We ran r2SCAN on Sn$_{3}$Zn$_{2}$CdSe$_{3}$Te$_{3}$ (P31m) and found that its mean electron mass is 0.23 m_e.
When BeZn$_{2}$Se$_{2}$Te (P3m1) is calculated with r2SCAN, the mean electron mass is 0.16 m_e.
When BaSiTe$_{3}$ (C2/m) is calculated with EV93, the mean electron mass is 0.75 m_e.
When CdClI (P21/m) is calculated with LDA, the mean electron mass is 0.29 m_e.
We ran HSE06 on chalcopyrite zinc silicon arsenide (under uniaxial strain of +2.4% in the [001] direction) and found that its mean electron mass is 0.30 m_e.
When Li2CdSiS2Se2 (Pc) is calculated with LDA, the mean electron mass is 0.21 m_e.
When CsNa$_{4}$Cl$_{5}$ (Immm) is calculated with r2SCAN+rVV10, the mean electron mass is 0.43 m_e.
When In$_{4}$Ga$_{2}$Se$_{5}$S (P3m1) (under 6 GPa) is calculated with LDA, the mean electron mass is 0.08 m_e.